[r2SCAN+rVV10] native oxide of tungsten, modeled as amorphous WO3 with 4.1 OH per nm², inhibitor layer of butanethiol (bound by BuSH + OH* → C4H9S* + H2O), 0.7 molecules per nm² in a 1.46 nm² surface cell (remark: one patch of a glass that a learned potential made; this layer may not form): highest occupied state of the slab referenced to the vacuum level = -6.69 eV, slab CBM vs. vacuum = -5.18 eV
[r2SCAN+rVV10] hydrogen-terminated 4H-SiC(0001) surface, neutral N atom on Si's site, simulation box cross-sectional area: 0.98 nm2 (remark: includes a rearrangement of the surface; its k-points omit Γ, so the gap may be too wide; the dopant has lost some of that site's bonds): highest occupied level of the slab (with N in the fifth atomic layer, relative to vacuum) = -5.14 eV, lowest unoccupied level of the slab (with N in the fifth atomic layer, relative to vacuum) = -4.02 eV
[r2SCAN+rVV10] a-SiO2 (4.1 OH/nm²), full inhibitor layer of 2,2,6,6-tetramethyl-3,5-heptanedione (enol) (bound by Hthd + OH* → C11H19O2* + H2O), 1.4 molecules per nm² in a 1.45 nm² surface cell (remark: one patch of a glass that a learned potential made; the full layer is unfavourable at 200 °C and 100 Pa; the slab has a lower form): highest occupied state of the slab referenced to the vacuum level = -5.50 eV, slab CBM vs. vacuum = -2.46 eV
[r2SCAN+rVV10] a-Al2O3 (7.2 OH/nm²), full inhibitor layer of phenol (bound by phenol + OH* → C6H5O* + H2O), 3.6 molecules per nm² in a 1.11 nm² surface cell (remark: one patch of a glass that a learned potential made; the slab has a lower form): highest occupied state of the slab referenced to the vacuum level = -5.43 eV, slab CBM vs. vacuum = -2.48 eV
[r2SCAN+rVV10] initially unpassivated GaAs(110) with chlorine adsorbed to an areal density of 4.4 atoms/nm², periodic surface cell, 1.35 nm² in area (remark: a rebuilt layer, which a real surface needn't reach; this method missed its lab check on level shifts): E_VBM − E_vac of the slab = -6.07 eV, LUMO level of the slab relative to vacuum = -4.77 eV
[r2SCAN+rVV10] α-AlF3(01-12) at its sixfold site, 1.92 nm² cell: E_VBM − E_vac of the slab = -10.18 eV, LUMO level of the slab relative to vacuum = -3.42 eV
[r2SCAN+rVV10] clean p(2×2)-reconstructed Ge(100) surface with asymmetric (buckled) dimers after uptake of 7.8 H atoms/nm², periodic surface cell, 1.28 nm² in area (remark: a rebuilt layer, which a real surface needn't reach; this method missed its lab check on level shifts): E_VBM − E_vac of the slab = -4.93 eV, LUMO level of the slab relative to vacuum = -3.41 eV
[r2SCAN+rVV10] dimerized Si0.5Ge0.5(100)-(2×1) with all dimer atoms singly capped by fluorine, etch step (*Ge)(*GeF)(*Si)SiF + F2(g) → (*Ge)(*GeF)SiF2 + *SiF (F2 breaking the Si-Si back bond), central Si, starting bonds to F/Si/Ge/Ge = 1.59/2.35/2.39/2.47 Å, dissociation of the 2.35 Å bond, 1.22 nm² per cell (remark: its k-points omit Γ, so the gap may be too wide; one random arrangement of the alloy): slab valence band maximum (VBM) including surface states, relative to vacuum, before reaction = -7.05 eV, lowest unoccupied orbital energy of the initial slab on the absolute vacuum scale = -5.64 eV, position of the slab's highest occupied electronic level after the step and loss of any gaseous product (vacuum level set to zero) = -7.09 eV, slab LUMO energy vs. vacuum after reaction, with any gas-phase product removed = -5.47 eV